Calculated properties

monoclinic ZnGaInO₄ (P2/m, no. 10), nearest-neighbor Li(Zn)–Hᵢ pair, Ga and Zn ordered in rows, charge 0, C1 symmetry, atom: the defect's H, with 1 O and 1 Li as neighbours by r²SCAN → valence angle ∠(O–H–Li) 89 degrees, H···A distance (A = nearest acceptor faced by O–H, here O) 1.68 Å, O···O separation in the O–H···O contact with the nearest acceptor that the bond faces 2.66 Å, O–H···O bond angle for the closest acceptor that O–H points towards 166 degrees